InNi<sub>8</sub>Ca<sub>3</sub> (R3m) | optB88-vdW | DOS near E<sub>F</sub> (about ±0.4 eV): 0.826 states/eV per atom
ScAsTe (P4/nmm), neutral missing tellurium atom (VTe), supercell of 24 atoms | r2SCAN (remark: doubtful) | DOS near E<sub>F</sub> (about ±0.4 eV): 0.227 states/eV per atom
Pt3TeSSe4 (No. 143) | r2SCAN | DOS near E<sub>F</sub> (about ±0.4 eV): 0.230 states/eV per atom
TaNb<sub>3</sub>Zr<sub>2</sub>Ge<sub>4</sub> (Pm) | LAK | DOS near E<sub>F</sub> (about ±0.4 eV): 0.319 states/eV per atom
ZnNi<sub>3</sub>La<sub>2</sub>Si<sub>4</sub> (C222) | LDA | DOS near E<sub>F</sub> (about ±0.4 eV): 0.435 states/eV per atom
ZrHfAsP (P-6m2), neutral missing hafnium atom (VHf), supercell of 32 atoms | MGGAC | DOS near E<sub>F</sub> (about ±0.4 eV): 0.343 states/eV per atom
Ag<sub>2</sub>Pd<sub>9</sub>Cr (P4/mmm) | r2SCAN (remark: not the ground state) | DOS near E<sub>F</sub> (about ±0.4 eV): 1.029 states/eV per atom | spin polarisation near the Fermi level: 20.48 % | largest local spin magnetic moment μ<sub>spin</sub>: 3.337 μ_B
Y2Pt3ZnGa4 (C222), Ni substituting for Pt (4-fold site), 1 in 9 | BLYP | DOS near E<sub>F</sub> (about ±0.4 eV): 0.505 states/eV per atom
B2 TiRu (Pm-3m), Cu substituting for Ti, 6.25% Cu | r2SCAN-L | DOS near E<sub>F</sub> (about ±0.4 eV): 0.371 states/eV per atom
SnInZr<sub>2</sub> (P4/mmm), neutral tin on the indium site (SnIn), supercell of 32 atoms | r2SCAN+SOC | DOS near E<sub>F</sub> (about ±0.4 eV): 0.499 states/eV per atom
Al<sub>6</sub>Cu<sub>3</sub>Ni<sub>2</sub>Co (Cmmm), cadmium on the aluminum site (CdAl) (8-fold site), doped with 8.33% cadmium | PBEsol | DOS near E<sub>F</sub> (about ±0.4 eV): 0.340 states/eV per atom | spin polarisation near the Fermi level: -0.85 % | total spin moment m<sub>s</sub> of the cell: 0.211 μ_B | largest local spin magnetic moment μ<sub>spin</sub>: 0.115 μ_B
CuAg<sub>3</sub>La<sub>4</sub> (P4/mmm) | r2SCAN | DOS near E<sub>F</sub> (about ±0.4 eV): 0.963 states/eV per atom
Cu<sub>4</sub>Nb<sub>5</sub>Si<sub>4</sub> (I4/m), germanium on the silicon site (GeSi), 1/12 substitution | r2SCAN+SOC | DOS near E<sub>F</sub> (about ±0.4 eV): 0.315 states/eV per atom
PdZrWSe6, sheet | LDA | DOS near E<sub>F</sub> (about ±0.4 eV): 0.293 states/eV per atom
Nb3Ru4Ga (R-3m), Pd substituting for Ru (next to 3 Ga, 5 Nb and 6 Ru), 25% Pd | LDA | DOS near E<sub>F</sub> (about ±0.4 eV): 0.788 states/eV per atom
RhNb<sub>8</sub> (I4/mmm) | PBEsol | DOS near E<sub>F</sub> (about ±0.4 eV): 0.886 states/eV per atom